{"compound": "Si3GeSn2", "space_group": "F222", "method": "DFT (PBE)", "near-Fermi-level density of states (DOS, window half-width ≈ 0.2 eV) [states/eV per atom]": 0.425}
{"compound": "SnGeSi6", "space_group": "Cm", "system": "-0.8% biaxial strain in the (010) plane", "method": "PBE0@PBE", "calculated bandgap energy [eV]": 1.45}